First-principles data

Cd2Be2S3Se [Pmm2] / DFT (PBEsol) / CBM effective mass 0.20 m0
SrAl2S2Se2 [Cccm] / DFT (PBEsol) / CBM effective mass 0.25 m0